DFT results

Compound; Space group; Case; Theory; Net spin on all the O atoms [electrons]; Net spin on all the V atoms [electrons]; Net spin on all the Y atoms [electrons]
cubic Y2O3; Ia-3, no. 206; substitutional vanadium on the Y site, defect charge -1, S = 3/2, Y position (6 × O, d_avg = 2.28 Å), ~S6 point symmetry; HSE06; 0.21; 2.77; 0.02